At the r2SCAN on HSE06 geometries level, a substitutional silver atom in diamond (carbon) (charge +2, spin 1/2, about C3v symmetry, nucleus: C with 4 C at 1.52 to 1.55 Å, 2.25 Å from the atom with the most spin, mean of 3 alike) shows a net spin on the atom (in its Voronoi cell) of 0.041 electrons. At the LAK with a full core hole on r2SCAN geometries level, an O atom (neighbours Ga at 1.85 Å (which has 4 O), In at 2.08 Å (5 O), In at 2.31 Å (5 O); 2.19 Å from the defect) at an O vacancy (charge +2; the missing O was bonded to 2 In and 2 Ga; nearest metals In at 2.1 Å, Ga at 2.2 Å, In at 2.2 Å, Ga at 2.5 Å and Ga at 3.7 Å) in amorphous In-Ga oxide (In:Ga = 2:1) (1 eV broadening, energy scale calibrated to ZnO's measured peak) (remark: not checked against measurements; a learned potential made the glass) shows a peak cross-section of the O K-edge absorption (1st of 3 peaks) of 0.88 Mb, a peak cross-section of the O K-edge absorption (2nd of 3 peaks) of 0.78 Mb and a peak cross-section of the O K-edge absorption (3rd of 3 peaks) of 0.37 Mb. At the DD-PBE0 level, interstitial H in amorphous In-Ga oxide (In:Ga = 1:1) (180-atom sample no. 1, Fermi level at the conduction band minimum, against ½H2) (remark: a learned potential made the glass; not checked against measurements) shows a formation energy at the most stable site (charge +1) of -0.85 eV. At the HSE06 level, Y on Zr's site next to a vacancy of O in HfZrO4 (Pc) (polar orthorhombic phase, Hf and Zr in alternate (001) planes, charge 0, spin 1/2, on the O site with 1 Hf and 2 Zr at a mean 2.11 Å, about C1 symmetry, nucleus: Hf with 7 O at 2.04 to 2.27 Å, 3.52 Å from the atom with the most spin) shows a net spin on the atom (in its Voronoi cell) of 0.005 electrons and a net d spin on the atom (in its PAW sphere) of 0.004 electrons. At the LAK ΔSCF on r2SCAN geometries level, an O atom (bonded to 2 Si at 1.61 to 1.66 Å with an angle of 134°; 2.6 Å from the defect's centre; 3.7 Å into the amorphous SiO2 from the electrode's outer plane) at an O vacancy (3.9 Å into the amorphous SiO2 from the electrode's outer plane) in a stack of TiN(001)/a-SiO₂/TiN(001) stack with 1.7 extra O atoms per nm² (remark: atoms' shifts narrowly missed their lab check; one small model of the interface; the shift's zero is unsure by a few tenths of an eV) shows a core-level O 1s binding-energy shift (relative to the mean line 3 to 5.5 Å from the metal in the amorphous SiO2 without the defect) of -0.13 eV. At the optB86b-vdW on r2SCAN geometries level, an osmium interstitial defect in pentatitanium trisilicide (Ti₅Si₃) (No. 193) (remark: not checked against measurements; a lower, disordered structure isn't counted) shows a solution energy (against bulk Os) of 1.67 eV. According to PBEsol on HSE06 geometries, substitutional silicon on the boron site adjacent to substitutional magnesium on the boron site in h-boron nitride (at the measured lattice, charge +1, spin 1/2, about C1 symmetry, nucleus: Mg with 4 N at 1.92 to 2.19 Å, part of the defect, 2.0 Å from the atom with the most spin) (remark: the isotropic part lacks core polarization) has an isotropic ²⁵Mg hyperfine coupling a of 5.54 MHz and an axial ²⁵Mg hyperfine coupling b (A∥ = a + 2b) of -0.73 MHz. According to LAK on r2SCAN geometries, an O atom (bonded to 3 Ga at 1.87 to 1.92 Å) (the higher in coupling of 2 such) in amorphous Ga₂O₃ (a-Ga₂O₃) (melt-quench model no. 8, without defects) (remark: such values missed their lab check; a learned potential made the glass) has a quadrupole coupling C_Q of ¹⁷O of 6.05 MHz. At the r2SCAN level, Hf on Y's site next to a vacancy of Y in cubic Y2O3 (Ia-3) (charge -2, on the Y site with 6 O at 2.28 Å and the Y site with 6 O at 2.25 to 2.33 Å) (remark: such values missed their lab check) shows an initial-state O 1s binding-energy shift from the perfect crystal (one atom 3.3 Å from the defect's centre) of -1.21 eV, an initial-state O 1s binding-energy shift from the perfect crystal (one atom 3.8 Å from the defect's centre) of -0.20 eV, an initial-state O 1s binding-energy shift from the perfect crystal (one atom 4.1 Å from the defect's centre) of -1.25 eV and an initial-state O 1s binding-energy shift from the perfect crystal (one atom 4.2 Å from the defect's centre) of -1.25 eV. According to LDA, a (001)-oriented SrZrO₃/BaZrO₃ perovskite superlattice (period of 1 + 1 cation planes, relaxed to zero stress, P21/m symmetry, axes a_pc ≤ b_pc) (remark: the same calculation in r2SCAN+rVV10 missed its lab check) has a soft-mode frequency along a of 133 cm-1, a soft-mode frequency along b of 112 cm-1, a soft-mode frequency along c of 112 cm-1, a soft-mode share of the ionic permittivity along a of 0.26, a soft-mode share of the ionic permittivity along b of 0.16 and a soft-mode share of the ionic permittivity along c of 0.16. According to r2SCAN + transition-state theory with a kT/h prefactor, a single oxygen vacancy near the interface between (100)-oriented orthorhombic Hf₀.₅Zr₀.₅O₂ and the amorphous SiO₂ beneath it (0.6 Å into the amorphous SiO2 from interface 1, total charge +2, reaction: H in the O vacancy + H on a nearby anion → the vacancy + H2) (remark: one path at one site in one model; more than one step, with one saddle converged; not checked against measurements) has a log10 of the zero-point-corrected forward rate per second (at 125 °C) of -12.8 and a log10 of the zero-point-corrected forward rate per second (at 400 °C) of -2.0. According to LC-ωPBE-D3(BJ)/SMD//B3LYP-D4 with no outer waters, the aqueous conversion of [La(C2H3O2)2(H2O)5]⁺ (distorted capped square antiprismatic, singlet, ligand bound by 4 carboxyl O) to [La(C2H3O2)2(H2O)6]⁺ (capped square antiprismatic, singlet, ligand bound by 3 carboxyl O) (balanced by liquid water; ligand, in any protonation state: acetate) (remark: not checked against measurements) has a standard Gibbs energy change at 25 °C of 10.8 kJ/mol. According to HSE06, substitutional arsenic on the oxygen site in cubic indium oxide (total spin moment of 1 μB in the +4 charge state and 0 μB in the +3 charge state) (remark: it has rearranged away from the named sites; one charge is never the lowest (negative U); such barriers missed their lab check, and real ones can be far lower) has a Marcus capture barrier (electron capture at charge +4) of 0.01 eV. At the r2SCAN level, nitrogen interstitial at the 90-degree C-core basal-plane Shockley partial in silicon carbide (SiC) (No. 186) (4H polytype, Burgers vector 1/3⟨1-100⟩, line along ⟨11-20⟩, glide plane (0001), core structure: glide set, with the single-period reconstruction, one defect per 12.3 Å of line) (remark: this method missed its lab check in Si; the core shifts or is rebuilt, so it depends on the defects' spacing) shows a binding energy to the dislocation (positive if they attract, Fermi level at mid-gap, charge +1 at the core and 0 in the bulk) of 5.99 eV, a binding energy to the dislocation (positive if they attract, charge +1) of 6.72 eV, a binding energy to the dislocation (positive if they attract, charge 0) of 5.77 eV and a binding energy to the dislocation (positive if they attract, charge -1) of 5.26 eV. According to r2SCAN+rVV10, the reaction O-H* + O-Sn(OH)3* → (O)2Sn(OH)2* + H2O (condensation; following O-H* + SnCl4 → O-SnCl3* + HCl and then O-SnCl3* + H2O → O-SnCl2(OH)* + HCl and then O-SnCl2(OH)* + H2O → O-SnCl(OH)2* + HCl and then O-SnCl(OH)2* + H2O → O-Sn(OH)3* + HCl; the grafted Sn is bonded to one O and one OH of the surface) on hydroxylated rutile SnO2(110), with 4.7 terminal OH and 4.7 bridging OH per nm² (1.29 nm² cell) (remark: not checked against measurements; sensitive to the slab's thickness) has an activation barrier of 0.08 eV and an overall barrier (largest rise from any state to a later one, desorption included) of 1.36 eV. At the HSE06 on r2SCAN geometries level, an O atom (bonded to 4 Zn; 1.81 Å from the defect) at an O vacancy (charge +2; the missing O was bonded to 4 Zn; nearest metals Zn at 1.6 Å, Zn at 1.9 Å, Zn at 2.2 Å, Zn at 2.5 Å and Zn at 3.1 Å) in amorphous oxide of Ga and Zn in the atomic ratio 1:5 (remark: such values missed their lab check; a learned potential made the glass; includes a lasting rearrangement of the glass) shows a quadrupole coupling C_Q of ¹⁷O of 2.71 MHz. At the r2SCAN+rVV10 level, zinc blende ZnO with Ga on 4.17% of the cation sites and compensating vacancies on 2.08% of the cation sites (stress-free, one quasi-random Zn45Ga2O48 cell) shows a lattice constant a of 4.536 Å. According to RPBE//r2SCAN+rVV10, the ligand transfer F* + Al(C2H5)3 → C2H5* + AlF(C2H5)2, which hands C2H5 to a top Al atom (originally bonded to 5 F) on α-AlF₃(011̄2), five-coordinated site (1.92 nm^2 surface supercell) (remark: not checked against measurements; the product has a lower form) has a reaction energy (from the separated reactants to the separated products) of 1.30 eV and a desorption energy of the gaseous product of 0.66 eV. At the RPBE//r2SCAN+rVV10 level, the reaction O-WF5* + MeNH2 → O-WF4(NHMe)* + HF (co-reactant's ligand exchange; following O-H* + WF6 → O-WF5* + HF; the grafted W is bonded to one O of the surface) on (101) surface of α-cristobalite SiO₂ with 4.9 Q³ silanols per nm² (slab area 1.63 nm² per cell) (remark: not checked against measurements) shows an adsorption energy before reaction (negative if bound) of -0.04 eV, a reaction energy (from the separated reactants to the separated products) of 0.42 eV, a reaction energy (from the separated reactants to the adsorbed products, before desorption) of 0.25 eV and a desorption energy of the gaseous product of 0.17 eV. According to r2SCAN+rVV10//rev-vdW-DF2, Hf(CpH)Cp adsorbed on Hf/N-terminated HfN(100) (remark: the same calculation in rev-vdW-DF2 missed its lab check) has a formation energy (against Hf(s), CH4(g) and H2(g)) of 10.10 eV. According to rev-vdW-DF2, the reaction AlH2(iPr-amd)* → AlH2* + iPr-amd* on Al/Cu-terminated θ-CuAl2(101) (iPr-amd: N,N'-diisopropylacetamidinate) has a Al-N distance in the transition state (breaking bond) of 2.45 Å, a magnitude of the transition state's imaginary frequency (rigid slab) of 123 cm-1 and a zero-point correction to the forward barrier of 0.04 eV. At the harmonic transition-state theory on rev-vdW-DF2 level, the reaction Ru(C6H6)(chd)* → Ru(cyclo[CH2CHCHCHCHCH])(C6H6)* + H* on Al-terminated RuAl(100) precovered with 1.9 CH3CH(CH2)CH3 per nm² (1.61 nm² cell, chd: 1,3-cyclohexadiene) (remark: this method missed its lab check on clean surfaces' barriers; may be too fast, as any rise to the separated fragments isn't counted) shows a log10 of the forward rate constant in s⁻¹ (200 °C) of 2.5, a log10 of the forward rate constant in s⁻¹ (300 °C) of 4.4, a log10 of the forward rate constant in s⁻¹ (400 °C) of 5.7 and a log10 of the reaction probability per collision from the gas (300 °C, if the layer doesn't block it) of -6.9. According to PBEsol ΔSCF on HSE06 geometries, a Si atom (bonded to 3 O at 1.71 Å and 1 Hf at 3.13 Å; 1.3 Å from the defect's centre; 1.6 Å into the amorphous SiO2 from the Si/SiO2 interface at the channel's upper face) at an O vacancy (charge 0; 2.2 Å into the amorphous SiO2 from the SiO2/HfO2 interface nearest the channel's upper face) in a stack of HfO2/SiO2 on Si(110) (remark: atoms' shifts narrowly missed their lab check; one small model of the interface; the frozen core made Si's shifts 12% too large in test molecules; includes this model's interface dipole) has a core-level Si 2p binding-energy shift (relative to the mean line inside the Si without the defect) of 1.40 eV, an initial-state part of the Si 2p shift (relative to the mean line inside the Si without the defect) of 0.34 eV and a final-state (screening) part of the Si 2p shift (relative to the mean line inside the Si without the defect) of 1.06 eV. At the HSE06 on r2SCAN geometries level, an O atom (bonded to 1 In and 4 Zn; 2.88 Å from the defect) at interstitial H (charge +1; as a hydroxyl; nearest metals In at 2.5 Å, In at 2.6 Å, Ga at 2.6 Å, Zn at 2.7 Å and In at 2.7 Å) in a-In–Ga–Zn–O with cation ratio In:Ga:Zn = 2:1:3 (remark: such values missed their lab check; a learned potential made the glass) shows a quadrupole coupling C_Q of ¹⁷O of -1.55 MHz.